Calculated properties

## AlGaIn2P4 in P-42m, no. 111
MACE-MPA-0 (machine-learned potential) results
second-order elastic constant C44: 49.49 GPa
Poisson's ratio (Voigt–Reuss–Hill average): 0.296
calculated Vickers hardness (empirical relation): 5.759 GPa
aggregate compressional wave velocity V_P: 5.773 km s⁻¹
aggregate shear-wave velocity V_S: 3.106 km s⁻¹
θ_D from elastic constants: 359.7 K

## MnCoCu2O4 in I-4m2, no. 119
DFT (PBEsol) results
a-axis length: 4.058 Å
unit cell dimension c: 9.096 Å
density ρ: 6.761 g/cm³
average nearest-neighbor distance: 1.978 Å
min. Co–1NN distance: 1.934 Å
longest Co–neighbour distance in the first coordination sphere: 2.052 Å

## Mn2ZnTe4 in Fd-3m, no. 227
SCAN results
DOS within ~0.4 eV of E_F: 0.324 states/eV per atom
spin polarization around the Fermi energy: 91.73 %
maximum site-projected spin moment: 4.108 μ_B

## Ni3Co3FeMn in P-4m2, no. 115, -2% biaxial strain in the (001) plane
r2SCAN meta-GGA results
volume: 11 Å³/atom

## InGa3As3Sb in Amm2
DFT (PBEsol) results
volume: 26 Å³/atom

## Sn3HfS8 in I-42m, no. 121
SevenNet-l3i5 (machine-learned potential) results
lowest zone-centre optic mode frequency (negative when imaginary): -32.09 cm-1

## In2GeSiO7 in Cm
SevenNet-0 (machine-learned potential) results
remark: without LO-TO splitting
highest-frequency Γ mode without LO–TO splitting: 1033 cm-1

## TaFeSr2O6 in P4/mmm, no. 123
SevenNet-l3i5 (machine-learned potential) results
second-order elastic constant C44: 76.78 GPa
Poisson's ratio (Voigt–Reuss–Hill average): 0.257
aggregate compressional wave velocity V_P: 6.438 km s⁻¹
aggregate shear-wave velocity V_S: 3.681 km s⁻¹
θ_D from elastic constants: 516.8 K